First-principles data

HCl on Si-terminated tetragonal WSi2(112) with 7.2 preadsorbed O atoms per nm², surface cell area 1.24 nm² by rev-vdW-DF2 (remark: the surface itself rearranges; the layer rearranges into a lower form than its reference; the layer has a lower arrangement that the search missed; the search may have missed a lower arrangement of the layer; may include a further rebuilding of the surface) -> r(Cl–H) within the adsorbate 1.31 Å